HSE06 hybrid DFT predicts that triclinic C$_{12}$H$_{20}$Cl$_{2}$PdS$_{2}$ (space group #2) has a theoretical min. direct gap of 3.50 eV and a theoretical fundamental gap including spin–orbit effects of 3.35 eV. r2SCAN meta-GGA gives tetragonal AgCu$_{7}$ (space group #123) an occupation n_3d per Cu atom of 9.8, an occupied Cu 3d band centre relative to E$_{F}$ of -2.94 eV, an occupation n_4d per Ag atom of 9.8 and an occupied Ag 4d band centre relative to E$_{F}$ of -5.29 eV. r2SCAN+rVV10 predicts that monoclinic In$_{2}$NaPaSe$_{4}$ (space group #10) has a VB1–VB2 splitting of 0.90 eV. r2SCAN meta-GGA predicts that hexagonal CoMoP (space group #189) has a reflectance at 450 nm of 52 %, a reflectance at 550 nm of 52 %, a reflectance at 633 nm of 52 % and a reflectance at 650 nm of 52 %. r2SCAN meta-GGA predicts that orthorhombic Fe$_{13}$Ga$_{3}$ (space group #38) has a bulk elastic modulus of 155 GPa. r2SCAN meta-GGA predicts that rhombohedral lithium hexafluorobismuthate (space group #148) has a bandgap (r2SCAN, SOC not included) of 3.73 eV. r2SCAN+rVV10 predicts that CsK2Ag3Sb2 (space group R-3m) has an electron mass m* in the basal (ab) plane of 0.22 m_0 and an electron effective mass along the c axis of 0.66 m_0. r2SCAN meta-GGA gives tetragonal CaRh$_{5}$Sc$_{4}$ (space group #123) an interband ε$_{2}$ at 0.5 eV of 91, an interband ε$_{2}$ at 0.75 eV of 47, an interband ε$_{2}$ at 1 eV of 38, an interband ε$_{2}$ at 1.25 eV of 25, an interband ε$_{2}$ at 1.5 eV of 17 and an interband ε$_{2}$ at 2 eV of 9.9. r2SCAN+rVV10 gives tetragonal Sb$_{2}$ScY (space group #123) a bare Drude plasma energy of 2.30 eV, a smallest principal Drude plasma energy ħω_p of 2.24 eV, an energy of the lowest plasmon mode of 15.24 eV, a fraction of incident sunlight absorbed by an opaque specimen of 57 %, a VLT (10 nm film) of 31 % and a hyperbolic bandwidth of 0.00 eV. r2SCAN shifted to the HSE06 gap gives triclinic ScAsO$_{4}$·H$_{2}$O (space group #2) a lowest photon energy with direct absorption coefficient α$_{dir}$ ≥ 1 μm⁻¹ of 6.72 eV, a theoretical absorption threshold measured from the band-gap energy of 0.21 eV, a lowest photon energy with direct absorption coefficient α$_{dir}$ ≥ 10 μm⁻¹ of 6.99 eV, an α at 589 nm (direct transitions only) of 0.00 per μm and an ideal solar conversion efficiency of a 0.5 micron thick PV cell without phonon-assisted absorption of 0.0 %. r2SCAN meta-GGA predicts that orthorhombic PdSr$_{2}$Zn$_{3}$ (space group #25) has a C$_{11}$ of 49.9 GPa, a C$_{12}$ of 29.1 GPa, a C$_{13}$ of 29.5 GPa, a C$_{22}$ of 82.8 GPa, a C$_{23}$ of 45.0 GPa and a C$_{33}$ of 80.1 GPa. r2SCAN+U+rVV10 predicts that trigonal Cl$_{6}$CsLiMn (space group #149) has an effective valence band density of states (300 K) of 8.9e+20 cm^-3, a valence-band separation E$_{v1}$ − E$_{v2}$ within the VBM spin channel of 0.00 eV and a ΔE to VB top of opposite spin of 0.01 eV.